DFT results

At the PBE level, wurtzite MgS in P6$_3$mc shows a lowest zone-centre optic mode frequency (negative when imaginary) of 88.99 cm^-1, an average electronic part of the relative permittivity of 4.015, an orientationally averaged refractive index in the long-wavelength limit of 2.004 and a n$_e$ − n$_o$ of 0.025. In experiments on MgS (halite type, Fm-3m), the refractive index is 2.272 (at 589 nm). In experiments on MgS (rock-salt, Fm-3m), the electronic permittivity is 5.11.